Calculated properties

When TiGe in P4/mmm is calculated with DFT-HSE06 (remark: doubtful), the mean carrier speed at the Fermi energy is 4.938 10⁵ m/s.
We ran DFT-r2SCAN on Ba2AuCu in P4/mmm (remark: doubtful) and found that its mean carrier speed at the Fermi energy is 4.183 10⁵ m/s.